Calculated properties

zeta phase FeZn13, +1% biaxial strain in the (001) plane by LDA -> calculated bandgap 0.00 eV
Ge2SiC (Pmm2), at 6 GPa by vdW-DF-cx -> calculated bandgap 0.00 eV